Computed values

crystal & symmetry & theory & result \\
\hline
C4H5EuN2O7S & P21/c, No. 14 & HSE06 & theoretical least direct gap 1.83 eV \\
TlHCl$_{2}$ & I4/mcm & r²SCAN+rVV10 & energy of formation -0.93 eV/atom \\